First-principles data

We ran RPBE//rev-vdW-DF2 on H2 on ethylbenzene-modified Ru(0001) (1.9 ethylbenzene molecules nm⁻²) (1.59 nm² cell, PhEt: ethylbenzene) (remark: the same calculation in rev-vdW-DF2 missed its lab check on clean surfaces; an adsorbed state may be short-lived; it may split as it lands; the clean surface's cell may differ in width) and found that its change in adsorption energy from the clean surface (positive if weaker) is 0.22 eV.
We ran rev-vdW-DF2 on adsorbed H atom on H-precovered Mo(321), precoverage 7.8 × 10¹⁴ cm⁻² (in-plane cell area 1.67 nm²) (remark: this method missed its lab check on clean surfaces; the clean surface's cell may differ in width) and found that its change in adsorption energy from the clean surface (positive if weaker) is 0.07 eV.